| Crystal | Symmetry | System | Method | Result |
|---|---|---|---|---|
| Nb4B3C2 | Cmcm | - | PBE | density ρ 7.39 g/cm³; energy relative to the most stable decomposition products -14 meV/atom; atomization energy per atom 7.64 eV per atom; DOS(EF) 0.19 per eV per atom |
| tetragonal InMo₄O₆ (indium molybdenum oxide) | P4/mbm | - | r2SCAN | density ρ 7.35 g/cm³; energy relative to the most stable decomposition products -2 meV/atom; atomization energy per atom 5.55 eV per atom; DOS(EF) 0.36 per eV per atom |
| tetragonal K₂TlVO₄ (potassium thallium vanadium oxide) | I4̄2m | - | r²SCAN+rVV10 | density ρ 4.14 g/cm³; energy relative to the most stable decomposition products 93 meV/atom; atomization energy per atom 4.64 eV per atom |
| PNH3Cl3 | Cmc21 | no spin | r²SCAN+D4 | density ρ 1.84 g/cm³ |